Calculated properties

Within r2SCAN+rVV10, the reaction O-HfCl3* + H → O-HfCl2* + HCl (ligand's removal by a hydrogen atom; following O-H* + HfCl4 → O-HfCl3* + HCl; the grafted Hf is bonded to one O and one OH of the surface) on α-cristobalite SiO2(101) with 4.9 single silanols per nm² (1.63 nm² cell) (remark: not checked against measurements; a lower path may exist; no saddle was found) is found to have an activation energy from the adsorbed state of 0.86 eV and an overall kinetic barrier for reaction and desorption (largest cumulative climb between any state and a later one) of 0.86 eV.